Computed values

FeRh4Si2 in R-3m, (0001) facet, 19.9 Å thin film
functional: HSE06 hybrid DFT
mean density of states in a window of roughly ±0.2 eV centred on EF: 0.207 states/eV per atom
spin polarization near the Fermi level: -27.63 %
largest single-site spin moment (m_max): 3.607 Bohr magnetons

NiAuIn2, (11-20)-oriented film, ≈8 Å thick, In → Al substitution at the outermost In sites
functional: DFT (PBEsol)
mean density of states in a window of roughly ±0.2 eV centred on EF: 0.482 states/eV per atom

Ti2Au2C in R-3m, (10-11) facet, 7.9 Å thin film
functional: DFT (PBEsol)
remark: doubtful
mean density of states in a window of roughly ±0.2 eV centred on EF: 0.668 states/eV per atom

ZrNiGe in Pnma, (100) surface, 13.0 Å film
functional: GAM
mean density of states in a window of roughly ±0.2 eV centred on EF: 0.608 states/eV per atom

Mg6RhAg in I4/mmm, (100) facet, 11.4 Å thin film
functional: r2SCAN meta-GGA
mean density of states in a window of roughly ±0.2 eV centred on EF: 0.412 states/eV per atom

L12 Ni3Ge in Pm-3m, (311) surface, 6.4 Å film
functional: HSE06 hybrid DFT
mean density of states in a window of roughly ±0.2 eV centred on EF: 0.474 states/eV per atom

MgPdGa in P-62m, (10-10) surface, 14.9 Å film
functional: HSEsol
mean density of states in a window of roughly ±0.2 eV centred on EF: 0.278 states/eV per atom

PtNi2Cu3 in P-6m2, (11-20) facet, 6.4 Å thin film
functional: r2SCAN meta-GGA
mean density of states in a window of roughly ±0.2 eV centred on EF: 0.718 states/eV per atom
spin polarization near the Fermi level: -48.62 %
largest single-site spin moment (m_max): 0.851 Bohr magnetons